DFT results

RhSb, film, in (001) orientation,, ~10 Å thick, outermost Sb replaced by Ge / HSE (remark: doubtful) / workfunction 4.4 eV
Mg$_4$La$_2$PtCu (010) surface in Amm2, film 8.7 angstroms in thickness / GGA-PBEsol / workfunction 3.3 eV